Calculated properties

[DFT (r2SCAN)] Si (elemental silicon), substitutional germanium impurity paired with a substitutional gold impurity, net magnetization 2 μB (q = +1), 3 μB (q = 0) (remark: the spin is unsure; this method missed its lab check): (0/+) defect level above the top of the valence band = 0.12 eV, (0/+) defect level below the bottom of the conduction band = 0.66 eV
[rev-vdW-DF2] pristine m-HfO2(-111) surface, band of the C-H stretch of CH3 bonded to N (the lower in wavenumber of 2 such; one mode per cell) at the reacting site after the step SiMe2(NMe2)2 → SiMe2(NMe2)* + NMe2*, cell area 1.3 nm² (remark: such values missed their lab check in r2SCAN+rVV10; the product may have lower forms): ν̃_harm = 2994 cm⁻¹
[TASK on r2SCAN+rVV10 geometries] 2H-MoSe2 (P63/mmc) with Sb on 2.08% of the Se sites (6.7×10²⁰ cm⁻³), bulk layered crystal, periodic array of neutral dopants, at the undoped r2SCAN+rVV10 lattice, no spin-orbit coupling (remark: not checked against measurements; the sampled k-points may miss some valleys): EV − EF (undoped host with the same number of holes in jellium) = 0.304 eV
[optB88-vdW//rev-vdW-DF2] CNH on the Al-terminated (100) surface of NiAl (remark: the same calculation in rev-vdW-DF2 missed its lab check): formation energy E_f with respect to gaseous CH4, NH3 and H2 = 0.79 eV
[hybrid DFT (HSE06)] 4H-carborundum, silver incorporated on the silicon sublattice, 4H polytype, charge +1, spin 1, on the hexagonal site of Si, about C1 symmetry, nucleus: Si with 4 C at 1.85 to 1.88 Å, 1.85 Å from the atom with the most spin: integrated spin magnetization in the atom's Voronoi volume = 0.008 electrons, PAW-sphere s spin population of the atom = -0.002 electrons, l = 1 component of the spin population in the atom's PAW sphere = -0.005 electrons, d-orbital spin population in the atom's PAW sphere = 0.008 electrons
[PBE0-D3(BJ)/SMD//B3LYP-D4] Si–N bond cleavage by aqueous H2PO4⁻ in the silicon nitride cluster model Si(OH)3-NHSi(OH)3, 1 M etchant, 3 more waters treated explicitly, associative channel (remark: this method missed its lab check; ωB97M-V's Si-N barriers are far below those from measured etch rates): Gibbs free energy barrier at 25 °C (largest rise from the reactants or any preceding minimum) = 60.9 kJ mol⁻¹, common logarithm of the transition-state theory (TST) rate per bond per second in 1 molar etchant at 25 °C = 2.1
[r2SCAN+rVV10] a 6-atom Ru cluster on α-cristobalite SiO2(101) with 4.9 Cl per nm², lowest heaped or upright form (remark: may include a change of the surface itself; the program warned about an electronic state): minimum Ru–Ru distance within the cluster = 2.36 Å, nearest-neighbour distance to surface O = 2.16 Å, cluster charge by Bader (QTAIM) partitioning = 0.51 e, total Hirshfeld spin moment of the cluster = 7.8 μ_B, cluster/support interaction energy with the isolated cluster kept at its adsorbed geometry (positive for attraction) = 2.53 eV
[optB86b-vdW on r2SCAN geometries] ZrB2 (zirconium boride) [P6/mmm], iron incorporated on the boron sublattice (remark: not checked against measurements; may not be converged with the cell's size): defect formation energy of dissolved Fe, chemical potentials fixed by bulk Fe and bulk B = 3.95 eV
[DFT (r2SCAN)] Ir at the Σ19 (116)[1-10] symmetric tilt grain boundary in bcc Mo, one solute atom per 0.61 nm² (remark: only its sign was checked against measurements): change in ideal work of separation per segregant atom, Rice-Wang thermodynamic model, segregant remaining at its as-fractured site (negative if embrittling) = 0.34 eV, change in ideal work of separation per area, solute remaining where cleavage leaves it = 0.09 J m-2
[PBEsol on r2SCAN geometries] OsAl [Pm-3m], vacancy-assisted scandium migration, starting from Sc_Os + V_Os, lowest-energy pair with Sc moved to the Al site (remark: not checked against measurements; the host rearranges differently round the pair and the lone vacancy): impurity–vacancy binding energy (positive if attractive) = 0.17 eV
[ωB97M-V/SMD//B3LYP-D4] aqueous-phase Si–N bond cleavage by H2O in the silicon nitride model cluster Si(NH2)3-NH2, 1 extra explicit H2O, pure water, associative mechanism (remark: this method missed its lab check): Gibbs energy change ΔG for forming the prereaction complex from the separated reactants at 25 °C = 13.9 kJ mol⁻¹, ΔG(separated reactants → TS1) for Si-O formation with 2 H transfers at 25 °C = 89.7 kJ mol⁻¹, Gibbs energy of the addition intermediate at 25 °C measured from the isolated reactants = 2.6 kJ mol⁻¹, relative free energy of the product complex (PC) at 25 °C, with the sum of the isolated reactants set to zero = -38.5 kJ mol⁻¹
[r2SCAN with half a core hole] amorphous In-Zn-O with In:Zn = 2:1, O atom (neighbours Zn at 2.04 Å (which has 4 O), In at 2.14 Å (6 O), In at 2.17 Å (6 O), In at 2.21 Å (6 O)), no defects, quench #8, broadening = 1 eV, energy calibrated to expt. ZnO peak (remark: not checked against measurements; a learned potential made the glass): oxygen K-edge photoabsorption cross section at peak 1 of 4 = 0.96 Mb, X-ray absorption cross-section σ at the 2nd of 4 O K-edge peaks = 0.83 Mb, O K-edge absorption cross section at the 3rd of 4 peaks = 1.02 Mb, cross section at the 4th of 4 maxima in the O K-edge XANES = 0.85 Mb
[collision-limit rate theory on r2SCAN-D4//ωB97X-D3(BJ)] gas-phase reaction AlF3 + CH3SH → Al(CH3S)F2 + HF (remark: the same calculation in ωB97M-V missed its lab check on rates; no saddle was found, and the real rate may be far lower): log10 of an upper limit on the rate constant (cm³ molecule⁻¹ s⁻¹) at 100 °C in the high-pressure limit = -19.7, log10 of an upper limit on the rate constant (cm³ molecule⁻¹ s⁻¹) at 200 °C in the high-pressure limit = -17.5, log10 of an upper limit on the rate constant (cm³ molecule⁻¹ s⁻¹) at 300 °C in the high-pressure limit = -16.1, log10 of an upper limit on the rate constant (cm³ molecule⁻¹ s⁻¹) at 400 °C in the high-pressure limit = -15.1
[ωB97X-D3(BJ)] gaseous Si(CH3)3(SCH3): molecular dipole moment = 1.82 D
[harmonic transition-state theory on RPBE//rev-vdW-DF2] N2H4* dissociation to NH2NH* + H* on C2H5/Ru(0001) with 5.9 C2H5 species/nm², surface cell area 1.02 nm² (remark: any barrier to entering the layer is left out): log₁₀ of the reaction probability per gas-surface collision at 300 °C, without blocking by the layer = -14.6
[HSE06 on r2SCAN geometries] amorphous In2O3, O atom (bonded to 3 In; 3.22 Å from the defect) at interstitial H (charge -1; as a hydroxyl; nearest metals In at 2.6 Å, In at 2.7 Å, In at 2.7 Å, In at 2.8 Å and In at 2.9 Å) (remark: such values missed their lab check; a learned potential made the glass; it may ionize in a larger cell; metals trap two of the electrons, and in HSE06 such forms are almost never as stable as charge +1; includes a lasting rearrangement of the glass): nuclear quadrupole coupling constant C_Q of ¹⁷O = 3.61 MHz
[r2SCAN+rVV10] substrate-free Hf0.5Zr0.5O2 film 6 cation layers thick, cut parallel to the (100) plane of the antipolar Pbca crystal, indexed with a = 10.0 Å, b = 5.2 Å, c = 5.1 Å, Hf and Zr on alternating planes, each surface with 1 added O in peroxide form per 27 Å² (remark: not checked against measurements): average bond length of surface peroxide O bonded to 2 cations = 2.22 Å, mean Bader charge of peroxide O bound to 2 cations at the surface = -0.69 e
[transition-state theory on HSE06-D3(BJ)//r2SCAN+rVV10 with a ωB97M-V cluster correction] Ge(100)-(2×1), with one H on each dimer atom, etch step (*Ge)2(*GeH)GeBr + HBr(g) → (*Ge)2GeBr2 + *GeH2 (HBr breaking the Ge-Ge dimer bond), 1.28 nm² cell (remark: r2SCAN+rVV10 missed its lab check on barriers): log10 of the reaction rate per free site in s⁻¹ from the gas phase at 1 Torr and 25 °C = -18.7, log10 of the reaction rate per free site in s⁻¹ from the gas phase at 1 Torr and 250 °C = -9.3, log10 of the reaction rate per free site in s⁻¹ from the gas phase at 1 Torr and 600 °C = -4.2, base-10 logarithm of the first-order rate constant in s⁻¹ for reaction of the adsorbed reactant at 25 °C = -12.2, base-10 logarithm of the first-order rate constant in s⁻¹ for reaction of the adsorbed reactant at 250 °C = -1.5
[DFT (PBEsol)] diffusion of the interstitial O along the Σ3 (112)[1-10] symmetric tilt grain boundary in fluorite CoSi2 (remark: not checked against measurements): defect segregation energy with respect to bulk CoSi2 (negative = bound) = -1.47 eV
[r2SCAN on HSE06 geometries] m-zirconium(IV) oxide, magnesium incorporated on the zirconium sublattice paired with carbon incorporated on the oxygen sublattice, charge 0, spin 1, on the O site with 3 Zr at a mean 2.09 Å, about C1 symmetry, nucleus: C with 1 O at 1.32 Å, 3 Zr at 2.36 to 2.71 Å and 1 Mg at 2.40 Å, part of the defect and with the most spin (remark: in a test radical the isotropic part was over 25% off the all-electron value): A_iso(¹³C) = 97.9 MHz, axial component b of the carbon-13 hyperfine tensor (A∥ = a + 2b) = -31.6 MHz
[hybrid DFT (HSE06)] O on As's site near the interface of Al2O3 on As-terminated In0.5Ga0.5As(001), 7.3 Å into the In0.5Ga0.5As from interface 1, the upper As-terminated (001) face of In0.5Ga0.5As against Al2O3, at a site bonded to 2 Ga + 2 In (remark: one site in one model; one charge is only metastable; this method missed its lab check): +1/0 trap level above the In0.5Ga0.5As valence band edge = 0.84 eV, trap depth below the In0.5Ga0.5As conduction band edge, +1/0 transition = -0.32 eV, Fermi level above the amorphous Al2O3 VBM at which charge states +1 and 0 have equal formation energy = 4.90 eV, energy from the +1/0 transition level up to the amorphous Al2O3 CBM = 0.54 eV, +1/-1 trap level above the In0.5Ga0.5As valence band edge = 0.61 eV, trap depth below the In0.5Ga0.5As conduction band edge, +1/-1 transition = -0.09 eV
[rev-vdW-DF2//r2SCAN+rVV10] initially clean Ag(111) after adsorption of 4.6 Br atoms per nm², removal of one surface atom as AgBr(g), 0.86 nm² surface cell (remark: not checked against measurements; an upper bound): E_rem, lowest value among the sites found, any ligands sourced from the surface = 3.24 eV
[hybrid DFT (HSE06)] AlN (aluminium nitride), aluminum vacancy paired with scandium incorporated on the aluminum sublattice, charge 0, spin 3/2, about Cs symmetry, nucleus: N with 2 Al at 1.83 Å and 1 Sc at 2.00 Å, 3.23 Å from the atom with the most spin: ¹⁴N Fermi contact hyperfine constant = 10.3 MHz, dipolar hyperfine coupling T of ¹⁴N (A∥ = A_iso + 2T) = 6.48 MHz, CQ(¹⁴N) = 3.40 MHz, EFG asymmetry (Vxx − Vyy)/Vzz = 0.47, integrated spin magnetization in the atom's Voronoi volume = 0.429 electrons, PAW-sphere s spin population of the atom = 0.016 electrons
[BEEF-vdW on rev-vdW-DF2 geometries] bare Al(111) substrate, ordered monolayer of the phosphonic acid C12H27O3P (R-PO(OH)2 → RPO3H* + ½ H2, R = dodecyl) (remark: this kind of calculation missed its lab check): grafting density σ with minimum energy per molecule (σ = 3.63, 4.15 or 4.84) = 3.63 molecules/nm²